Simulation summary

Within r2SCAN+rVV10, Fm-3m Pt(110) on I4/m Hf5Te4(110) is found to have a W_sep of 3.34 J/m2, a shortest nearest-neighbour distance across the interface of 2.56 Å and a Φ(Pt) − Φ(Hf5Te4) of 1.96 eV.